DFT results

With SevenNet-0 (machine-learned potential), we obtain for trigonal N2SeTh2 in No. 164 a ΔEf of -2.0 eV per atom. With vdW-DF2, we obtain for orthorhombic Ba2O5Tl2 in No. 46 (remark: doubtful: it includes the strain energy of another functional's geometry) a ΔEf of -1.8 eV per atom. Calculations on orthorhombic ordered Hf0.25Zr0.25Ti0.5TaGe in No. 38 with LAK (remark: doubtful: it includes the strain energy of another functional's geometry) yield a ΔEf of -0.5 eV per atom. Calculations on monoclinic ordered MgSn0.5Ge0.5AsP in No. 5 with DFT (LDA) (remark: doubtful: it includes the strain energy of another functional's geometry) yield a ΔEf of -0.3 eV per atom. Calculations on trigonal Ge2MgSrZn2 in No. 164 with hybrid DFT (HSE06) (remark: doubtful: it includes the strain energy of another functional's geometry) yield a ΔEf of -0.3 eV per atom. With DFT (PBEsol), we obtain for Ag2CuSn in Pmmm a ΔEf of 0.0 eV per atom. Calculations on TaTi3C2N2 in P-6m2 with PET-OMat-S (machine-learned potential) yield a ΔEf of -1.1 eV per atom. With DFT (PBEsol), we obtain for orthorhombic BiGaInP in No. 17 a ΔEf of 0.0 eV per atom.